Simulation summary

Compound; Space group; Case; Theory; Calculated energy band gap [eV]
Bi3SbTe6; Cm; sheet, 2 layers; GLLB-SC; 0.9